First-principles data

According to r²SCAN, Mg2InIrTeO8 (C2) has a theoretical VBM–CBM gap of 1.41 eV. At the r²SCAN level, Ag2SnSe3 (Cc) shows a theoretical VBM–CBM gap of 0.66 eV. When Ag2SnSe3 (phase not stated) is measured, the band gap is 0.81 eV (293 K, photoelectric gap, photoconductivity).